Calculations on a surface Hf atom (bonded to 6 O, and to C of the adsorbate; 3.8 Å below the adsorbate-free surface's top heavy atom) beside intact adsorbed CF2 on am-HfO₂ with a surface OH concentration of 6.7 per nm² (surface coverage 0.84 nm⁻²) with PBEsol ΔSCF on r²SCAN+rVV10 geometries (remark: its lab check passed, but had no case like this; one small patch, and a learned potential made the glass; partly dissociated, with a bond stretched by over 18%; at best metastable, as a reacted form is lower; a bond of the surface opens; less sure for a transition metal in a compound) yield a Hf 4f7/2 core-level shift with respect to the substrate line of -0.02 eV.